First-principles data

Fr4PuO5 [I4] by r2SCAN+rVV10 shifted to the HSE06 gap => onset of direct absorption at 1 per μm 3.28 eV, calculated onset above band gap 0.17 eV, onset of direct absorption at 10 per μm 4.22 eV, direct absorption at 589 nm 0.00 per μm, efficiency of an ideal solar cell 0.5 μm thick by direct absorption 0.5 %